vacancy-compensated Sr-doped Pca2₁ ZrO2, Sr on 3.12% of cation sites and vacancies on 1.56% of O sites ((111) thin film under 0% biaxial strain, one quasirandom Zr31SrO63 supercell) was studied in r2SCAN+rVV10, where its effective CN of Sr equals 6.3, its mean bond length at Sr sites equals 2.444 Å, its effective CN of Zr equals 6.6, its mean bond length at Zr sites equals 2.143 Å, its effective CN of O equals 3.3 and its mean bond length at O sites equals 2.144 Å.